amorphous In-Ga-Zn-O (In:Ga:Zn = 2:1:2), 28 Zn atoms, quenched structure 3, no defects
functional: DFT (r2SCAN)
remark: not checked against measurements; a learned potential made the glass
initial-state contribution to the zinc 1s binding-energy shift, averaged over the 19 atoms bonded to 4 O and referenced to the average of all zinc atoms: 0.08 eV
initial-state contribution to the zinc 1s binding-energy shift, averaged over the 8 atoms bonded to 5 O and referenced to the average of all zinc atoms: -0.16 eV

a-InGaZnO4 (cooling rate 270 K/ps), 24 Zn atoms, quenched structure 3, no defects
functional: DFT (r2SCAN)
remark: not checked against measurements; a learned potential made the glass
initial-state contribution to the zinc 1s binding-energy shift, averaged over the 18 atoms bonded to 4 O and referenced to the average of all zinc atoms: 0.04 eV
initial-state contribution to the zinc 1s binding-energy shift, averaged over the 5 atoms bonded to 5 O and referenced to the average of all zinc atoms: -0.20 eV

amorphous GaZnO_x (Ga/Zn = 1/1), 36 Zn atoms, quenched structure 1, no defects
functional: DFT (r2SCAN)
remark: not checked against measurements; a learned potential made the glass
initial-state contribution to the zinc 1s binding-energy shift, averaged over the 29 atoms bonded to 4 O and referenced to the average of all zinc atoms: 0.01 eV
initial-state contribution to the zinc 1s binding-energy shift, averaged over the 7 atoms bonded to 5 O and referenced to the average of all zinc atoms: -0.05 eV

amorphous In-Ga-Zn-O (In:Ga:Zn = 4:1:1), 12 Zn atoms, quenched structure 3, no defects
functional: DFT (r2SCAN)
remark: not checked against measurements; a learned potential made the glass
initial-state contribution to the zinc 1s binding-energy shift, averaged over the 9 atoms bonded to 4 O and referenced to the average of all zinc atoms: 0.01 eV
initial-state contribution to the zinc 1s binding-energy shift, averaged over the 3 atoms bonded to 5 O and referenced to the average of all zinc atoms: -0.03 eV

amorphous In-Ga-Zn-O (In:Ga:Zn = 1:1:4), 48 Zn atoms, quenched structure 2, no defects
functional: DFT (r2SCAN)
remark: not checked against measurements; a learned potential made the glass
initial-state contribution to the zinc 1s binding-energy shift, averaged over the 42 atoms bonded to 4 O and referenced to the average of all zinc atoms: 0.02 eV
initial-state contribution to the zinc 1s binding-energy shift, averaged over the 6 atoms bonded to 5 O and referenced to the average of all zinc atoms: -0.13 eV

amorphous In-Ga-Zn-O (In:Ga:Zn = 3:1:2), 24 Zn atoms, quenched structure 4, no defects
functional: DFT (r2SCAN)
remark: not checked against measurements; a learned potential made the glass
initial-state contribution to the zinc 1s binding-energy shift, averaged over the 18 atoms bonded to 4 O and referenced to the average of all zinc atoms: 0.10 eV
initial-state contribution to the zinc 1s binding-energy shift, averaged over the 6 atoms bonded to 5 O and referenced to the average of all zinc atoms: -0.29 eV

amorphous InZnO_x (In/Zn = 1/2), 48 Zn atoms, quenched structure 2, no defects
functional: DFT (r2SCAN)
remark: not checked against measurements; a learned potential made the glass
initial-state contribution to the zinc 1s binding-energy shift, averaged over the 39 atoms bonded to 4 O and referenced to the average of all zinc atoms: 0.01 eV
initial-state contribution to the zinc 1s binding-energy shift, averaged over the 7 atoms bonded to 5 O and referenced to the average of all zinc atoms: -0.29 eV